| crystal | space group | theory | theoretical Eg [eV] |
|---|---|---|---|
| NaBaP3O9 | P-1 | HSE06 | 7.47 |
| alpha-LiSiON | - | DD-RSH-CAM | 8.85 |